DFT results

Crystal  Case  Theory  N Bader charge q (ground state) [e]  N Bader charge variation ΔQ with respect to the perfect lattice [e]
beta-Si₃N₄  silver interstitial (Agᵢ), charge -1, atom: N with 3 Si at 1.72 to 1.83 Å, 4.3 Å from the defect  r²SCAN  -2.29  0.02